DFT results

Within DFT-r2SCAN, an O atom (bonded to 2 In and 2 Zn; 3.61 Å from the defect) at an O vacancy holding two H (charge +2; as one H on metal and a hydroxyl; the missing O was bonded to 2 Ga and 2 Zn; nearest metals Ga at 1.8 Å, Ga at 1.9 Å, Zn at 2.6 Å, Zn at 3.4 Å and Zn at 3.6 Å) in amorphous InGaZnO4 of low density (5.24 g/cm³) (remark: such values missed their lab check; a learned potential made the glass; includes a lasting rearrangement of the glass) is found to have an electric quadrupole coupling constant C_Q of the O-17 nucleus of -2.98 MHz and an asymmetry η_Q of the quadrupole coupling tensor of 0.83.